Computed values

When a neutral interstitial hydrogen atom (H_i) in hexagonal Ca2La3Sn3 (P6_3/mcm) (relative to the pure elements, supercell of 32 atoms) is calculated with r2SCAN, the ΔEf is -1.0 eV.
We ran HSE06 on a neutral vacancy on the selenium sublattice (VSe) in monoclinic Ta2InSe2S2 (Cm) (relative to the pure elements, supercell of 35 atoms) (remark: doubtful: it includes the strain energy of another functional's geometry) and found that its ΔEf is 3.4 eV.
We ran HSE06 on a neutral Ge vacancy in YCoGe (P4/nmm) (24-atom cell, from the pure elements) (remark: doubtful: it includes the strain energy of another functional's geometry) and found that its ΔEf is 3.6 eV.
We ran HSE06 on a neutral native nickel interstitial (Ni_i) in monoclinic NiNb2S6 (C2/m) (relative to the pure elements, supercell of 27 atoms) (remark: doubtful: it includes the strain energy of another functional's geometry) and found that its ΔEf is -0.8 eV.
When a neutral vacancy on the fluorine sublattice (VF) (site 2 of 2) in monoclinic CsPd2F5 (C2/c) (relative to the pure elements, supercell of 32 atoms) is calculated with r2SCAN, the ΔEf is 2.4 eV.
We ran PBEsol on a neutral germanium-on-tellurium antisite (GeTe) (site 2 of 2) in rhombohedral Sc8Ge3BiTe4 (R-3m) (relative to the pure elements, supercell of 32 atoms) and found that its ΔEf is 1.7 eV.
When a neutral vacancy on the niobium sublattice (VNb) (site 1 of 8) in monoclinic Nb4AsP3 (Cm) (relative to the pure elements, supercell of 32 atoms) is calculated with PET-OMat-S (machine-learned potential), the ΔEf is 3.3 eV.
We ran r2SCAN on a neutral vacancy on the germanium sublattice (VGe) (site 4 of 8) in orthorhombic SnGe2 (Pmm2) (24-atom simulation cell, Sn-rich chemical potentials) and found that its ΔEf is 2.3 eV.
When a neutral selenium-on-platinum antisite (SePt) (site 1 of 5) in trigonal Pt5SSe8Te (P3m1) (relative to the pure elements, supercell of 45 atoms) is calculated with r²SCAN+rVV10, the ΔEf is 1.9 eV.
We ran r²SCAN+rVV10 on a neutral vacancy on the cobalt sublattice (VCo) in tetragonal Co4PdSe8 (I-4m2) (relative to the pure elements, supercell of 26 atoms) (remark: doubtful: it includes the strain energy of another functional's geometry) and found that its ΔEf is 2.2 eV.
When a neutral K interstitial in KLuO2 (P63/mmc) (32-atom cell, from the pure elements) is calculated with PBEsol (remark: doubtful), the ΔEf is 5.8 eV.
We ran r2SCAN on a neutral vacancy on the barium sublattice (VBa) (site 1 of 3) in monoclinic Ba7Au2In2 (C2/m) (relative to the pure elements, supercell of 33 atoms) and found that its ΔEf is 1.5 eV.
We ran LDA on a neutral palladium-on-copper antisite (PdCu) (site 3 of 7) in orthorhombic Pd3Cu13 (Amm2) (32-atom simulation cell, Pd-rich chemical potentials) (remark: doubtful: it includes the strain energy of another functional's geometry) and found that its ΔEf is -0.3 eV.
We ran PBEsol on a neutral tungsten-on-molybdenum antisite (WMo) (next to 8 W) in trigonal Nb2W4Mo3 (P-3m1) (relative to the pure elements, supercell of 36 atoms) and found that its ΔEf is -0.1 eV.
We ran PBEsol on a neutral vacancy on the antimony sublattice (VSb) in tetragonal Pd7InSb2 (I4/mmm) (relative to the pure elements, supercell of 30 atoms) and found that its ΔEf is 3.3 eV.
We ran BEEF-vdW on a neutral tantalum-on-selenium antisite (TaSe) (3-fold site) in monoclinic Ta2SnSe4 (Cm) (relative to the pure elements, supercell of 35 atoms) (remark: doubtful: it includes the strain energy of another functional's geometry) and found that its ΔEf is 3.6 eV.